Calculated properties

| Formula | Space group | System | Theory | Remark | Result |
|---|---|---|---|---|---|
| 4H-SiC | - | O–Ge defect pair (O_C–Ge_Si), 4H polytype, charge 0, C1 symmetry, atom: the defect's O, with 2 Si as neighbours | r²SCAN | - | highest local vibrational mode (LVM) frequency with only this atom allowed to move 801 1/cm; second-highest vibrational wavenumber from the single-atom partial Hessian (all other atoms frozen) 410 1/cm; single-atom vibrational frequency in the softest direction with all other atoms frozen 299 1/cm |
| monoclinic HfO2 | - | Mg–C defect pair (Mg_Hf–C_O), charge -2, at a 3-fold site of O, C1 symmetry, atom: the defect's C, with 1 O and 3 Hf as neighbours | HSE06 at r²SCAN's lattice | - | highest local vibrational mode (LVM) frequency with only this atom allowed to move 767 1/cm |
| quartz (SiO2) | P3221, #154 | N–C defect pair (N_O–C_Si), charge -1, C1 symmetry, atom: the defect's C, with 1 N and 3 O as neighbours | r²SCAN | the structure may be metastable in r2SCAN | highest local vibrational mode (LVM) frequency with only this atom allowed to move 1075 1/cm; second-highest vibrational wavenumber from the single-atom partial Hessian (all other atoms frozen) 795 1/cm; single-atom vibrational frequency in the softest direction with all other atoms frozen 687 1/cm |
| bixbyite In2O3 | Ia-3 | C on O's site next to W on In's site, charge +1, C1 symmetry, atom: the defect's C, with 1 W, 3 In and 1 O as neighbours | r²SCAN | - | highest local vibrational mode (LVM) frequency with only this atom allowed to move 965 1/cm; second-highest vibrational wavenumber from the single-atom partial Hessian (all other atoms frozen) 471 1/cm; single-atom vibrational frequency in the softest direction with all other atoms frozen 443 1/cm |